First-principles data

orthorhombic ordered CaGa<sub>0.5</sub>Al<sub>0.5</sub> (space group Cmcm, #63)
functional: PET-OMAD-S (machine-learned potential)
lowest optical-branch frequency at the BZ center (negative for an imaginary mode): 89.23 cm^-1

monoclinic LiSnBr<sub>3</sub> (space group P2<sub>1</sub>/m, #11)
functional: r2SCAN
computed E<sub>g</sub>: 2.82 eV

orthorhombic Mg<sub>2</sub>AlNO<sub>2</sub> (space group Cmc2<sub>1</sub>, #36)
functional: PBEsol
remark: doubtful
directional harmonic mean hole mass ⟨1/m<sub>h</sub>*⟩⁻¹: 4.726 m_0

bcc sulphur hexafluoride (space group Im-3m, #229)
functional: HSE06+D3
computed smallest direct gap: 9.319 eV

tetragonal SNF (space group P-42<sub>1</sub>c, #114), at 4 GPa
functional: PBEsol+D3
computed E<sub>g</sub>: 3.19 eV

Zn5Ag (space group P4/mmm)
functional: HSE06
remark: without LO-TO splitting
ω<sub>max</sub>(Γ): 168 cm^-1

hexagonal Ti<sub>6</sub>PdSn<sub>2</sub> (space group P-62m, #189)
functional: r2SCAN
formation energy from the elements: -0.35 eV atom⁻¹

rhombohedral CdMg<sub>4</sub>S<sub>2</sub>Se<sub>3</sub> (space group R3m, #160)
functional: LDA
remark: doubtful: it includes the strain energy of another functional's geometry
formation energy from the elements: -1.17 eV atom⁻¹

orthorhombic LuO<sub>3</sub> (space group Cmcm, #63), biaxially strained by +2% in the (001) plane
functional: HSE06
computed E<sub>g</sub>: 0.00 eV

hexagonal strontium digallide (SrGa<sub>2</sub>) (space group P6/mmm, #191), at the lattice parameters of LaGa<sub>2</sub>
functional: OFR2
near-Fermi-level density of states (DOS, window half-width ≈ 0.2 eV): 0.519 states/eV per atom
Fermi velocity averaged over the Fermi surface: 4.635 10⁵ m/s

tI16-B<sub>2</sub>CO
functional: vdW-DF2
computed E<sub>g</sub>: 3.38 eV

Mo6Sn2O (space group P-3m1)
functional: HSE06
near-Fermi-level density of states (DOS, window half-width ≈ 0.2 eV): 0.447 states/eV per atom